Simulation summary

amorphous In-Ga-Zn oxide (In:Ga:Zn = 3:1:1), O atom (neighbours Ga at 1.84 Å (which has 4 O), Ga at 1.86 Å (4 O), In at 2.13 Å (5 O); 2.41 Å from the defect) at an O vacancy (charge +2; the missing O was bonded to 2 In and 1 Ga; nearest metals Ga at 2.1 Å, In at 2.2 Å, In at 2.3 Å, In at 3.1 Å and Zn at 3.4 Å) / LAK on r²SCAN geometries (remark: such values missed their lab check; a learned potential made the glass) / quadrupole coupling C_Q of ¹⁷O 4.85 MHz / field-gradient asymmetry η 0.09
amorphous In-Ga-Zn-O (In:Ga:Zn = 2:3:1), O atom (bonded to 1 In, 2 Ga and 1 Zn; 2.61 Å from the defect) at an O vacancy holding one H (charge +1; as H on metal; the missing O was bonded to 2 In, 1 Ga and 1 Zn; nearest metals Ga at 2.1 Å, In at 2.2 Å, Zn at 2.3 Å, In at 2.9 Å and Ga at 3.5 Å) / LAK on r²SCAN geometries (remark: such values missed their lab check; a learned potential made the glass) / quadrupole coupling C_Q of ¹⁷O -2.55 MHz